Simulation summary

Formula; System; Functional; Remark; Nuclear quadrupole coupling constant C_Q of ⁶⁷Zn [MHz]; EFG tensor asymmetry
amorphous Ga-Zn oxide (Ga:Zn = 1:5); "Zn atom (bonded to 4 O; 2.71 Å from the defect) (the lower in coupling of 2 such) at an O vacancy (charge +2; the missing O was bonded to 1 Ga and 2 Zn; nearest metals Ga at 2.4 Å, Zn at 2.7 Å, Zn at 2.7 Å, Zn at 2.7 Å and Zn at 2.8 Å)"; r2SCAN; "such values missed their lab check; a learned potential made the glass; the sign means little, as η is near 1"; 21.0; 0.91